compound  functional  remark  result
a-Y<sub>0.52</sub>Ta<sub>0.48</sub>O<sub>1.98</sub>  r2SCAN meta-GGA  a learned potential made the glass  ε<sub>s</sub> 19.8
amorphous Si67B27La6 oxynitride with 49% N  r2SCAN with HSE06's shift  a learned potential made the glass  index of refraction at 633 nm 1.759